Computed values

Task: estimate the HISS+SOC result for substitutional selenium on the tellurium site (site 2 of 4) in CdHg2Te3 (space group Pmm2) (substitution level 1/12).
Answer: calculated largest energy gap near the Fermi level 0.412 eV and calculated gap between the highest occupied and lowest unoccupied levels 0.412 eV

Q: What does RS-DDH give for ordered In0.6Ga0.4P (space group I-4m2)?
A: The calculated band-gap energy is 1.51 eV.

Task: estimate the r2SCAN+rVV10 result for substitutional arsenic on the nitrogen site (next to 2 Ga and 2 In) in ordered In0.25Ga0.75N (space group P-4m2) (substitution level 1/16).
Answer: calculated gap between the highest occupied and lowest unoccupied levels 0.104 eV

Q: What does hybrid DFT (HSE06) give for SrZnF4 (space group I41/a)?
A: The calculated E_g^dir is 7.441 eV.

Task: estimate the hybrid DFT (HSE06) result for P substituting for Te (site 1 of 2) in CsRbAg2ZrTe4 (space group P2) (1 in 16).
Answer: calculated largest energy gap near the Fermi level 1.309 eV, calculated gap between the highest occupied and lowest unoccupied levels 0.672 eV, cell spin magnetic moment 1 Bohr magnetons and largest atomic spin magnetic moment 0.380 Bohr magnetons

Task: estimate the DFT (PBEsol) result for Hf2Pd2Au (space group Cmcm).
Answer: Debye temperature derived from elastic moduli 257.5 K

Task: estimate the DFT (r2SCAN) result for a neutral barium interstitial in Ba5Al6 (space group P-6m2) (supercell size: 33 atoms).
Answer: largest displacement magnitude among host-lattice atoms 1.596 Å

Q: What does DFT-LDA give for CsCl-type ScAg?
A: The calculated band-gap energy is 0.00 eV.

Task: estimate the HISS result for the (101) surface of Nb4GaSb2 (space group I4/mcm) (11.2 Å film) (remark: doubtful: it includes the strain energy of another functional's geometry).
Answer: surface formation energy 1.93 J m-2

Q: What does r2SCAN+SOC give for the (010) surface of Ta2Rh3 (space group Fdd2) (6.6 Å slab)?
A: The mean density of states in a window of roughly ±0.2 eV centred on E_F is 0.899 states/eV per atom.

Q: What does rev-vdW-DF2 give for Hf3Te2 (space group I4/mmm)?
A: The mean density of states in a window of roughly ±0.4 eV centred on E_F is 0.605 states/eV per atom.

Task: estimate the DFT (r2SCAN) result for Zr2Sn (space group I4/mmm).
Answer: mean density of states in a window of roughly ±0.2 eV centred on E_F 0.531 states/eV per atom and mean Fermi velocity ⟨v_F⟩ 2.975 10⁵ m/s

Task: estimate the DFT (r2SCAN) result for Au substituting for Ga (site 1 of 2) in monoclinic Ga2S3 (space group Cc) (1 in 24).
Answer: ΔE_sub 3.57 eV

Q: What does DFT (r2SCAN) give for the (100) surface of ScAlGe (space group P4/nmm) (11.6 Å slab)?
A: The avg. NN distance r_NN is 2.658 Å, the film thickness (nucleus to nucleus) is 10.04 Å and the closest atom–atom distance is 2.557 Å.

Task: estimate the DFT (r2SCAN) result for ordered Cd0.6Hg0.4Te (space group Cm).
Answer: calculated largest energy gap near the Fermi level 0.446 eV and calculated gap between the highest occupied and lowest unoccupied levels 0.446 eV

Task: estimate the r2SCAN+D3(BJ) result for substitutional arsenic on the copper site in CuC2N3 (space group Cmcm) (substitution level 1/6).
Answer: cell spin magnetic moment 2 Bohr magnetons and largest atomic spin magnetic moment 0.665 Bohr magnetons